Within r2SCAN meta-GGA, the (11-1) surface of Ag3P11 [Cm] (remark: may be polar) is found to have an E_surf of 0.49 J m⁻².

Within r2SCAN meta-GGA, CoSi₄ [I4/mmm, #139] is found to have a mean atomic volume of 13.9 Å³/atom.

Within RPBE, a (01-18)-oriented surface of ZrNb₃C₄ [R-3m, #166] is found to have a RPBE-calculated oxygen adsorption energy ΔE_O* of 0.019 eV.

Carbon dissolved at low concentration in InHf₃N₂ [P6₃/mmc, #194] was studied in r2SCAN meta-GGA, where its E_sol(C_N) equals -2.09 eV, its ΔH_sol(C on N site) at saturation equals 0.11 eV and its relaxation volume of C on the N site equals 2.6 Å3.

Titanium dissolved at low concentration in Sc₂Hf₃N₄ [P-3m1, #164] was studied in r2SCAN meta-GGA, where its solution enthalpy ΔH_sol of titanium equals -0.01 eV, its enthalpy of solution of Ti at saturation equals 0.28 eV and its V(cell with one Ti solute) − V(pristine cell) equals -4.2 Å3.

Within r2SCAN+U, Ni₃Mo₂O₈(SeO₃) [P-1, #2] (remark: the magnetic order is undecided) is found to have a highest magnetic moment on any atom of 1.69 Bohr magnetons, a magnetic polarization J of 0.35 T and an energy advantage of parallel spin alignment over the best alternative arrangement of -1 meV per magnetic atom.

Within r2SCAN meta-GGA, TmTi2Pd9 [P4/mmm] is found to have a crystallographic density D_x of 11.02 g/cm^3, an energy above the lowest-energy combination of other phases of -10 meV per atom and a total DOS at the Fermi energy of 0.14 per eV per atom.

Ca₂Ir₂Ga [C2/c, #15] was studied in r2SCAN+rVV10, where its magnetization M equals 0.00 Bohr magnetons per atom.

Within r2SCAN+rVV10, In₃Te₂Se₂ [R-3m, #166] is found to have a shear modulus of 16 GPa and a Young's modulus E of 43 GPa.

Within r2SCAN meta-GGA, CuTi₂S₄ [R-3m, #166] (remark: the magnetic order is undecided) is found to have a magnetization M of 0.14 Bohr magnetons per atom.

Within r2SCAN0, Ca16RuSi7O32 [Cm] is found to have a crystallographic density D_x of 3.14 g/cm^3 and an energy above the lowest-energy combination of other phases of 30 meV per atom.

Sr₃Ni₂Ga₃ [Cmcm, #63] was studied in r2SCAN meta-GGA, where its ΔE_f equals -0.36 eV/atom.